Computed values

1. TiSi₂ (space group Fddd, orthorhombic), randomly distributed substitutional Zr on Ti sites, 6.2 per 100 lattice sites, or 19% of the Ti sites: PBEsol typical nearest-neighbour Zr–Zr separation 4.25 Å, typical shortest Zr–Ti distance for each Zr atom 3.19 Å, typical shortest Zr–Si distance for each Zr atom 2.61 Å, typical nearest-neighbour Ti–Ti separation 3.20 Å, typical shortest Ti–Si distance for each Ti atom 2.54 Å, typical nearest-neighbour Si–Si separation 2.52 Å
2. ZrSi₂ (space group Cmcm, orthorhombic), site-exchange disorder, long-range order parameter 0.49, where 1 is ordered and 0 random: PBEsol (remark: the lattice partly rebuilt itself on relaxing; a cell changed shape, which a film might not allow; not fully relaxed) typical nearest-neighbour Zr–Zr separation 3.15 Å, typical shortest Zr–Si distance for each Zr atom 2.67 Å, typical nearest-neighbour Si–Si separation 2.43 Å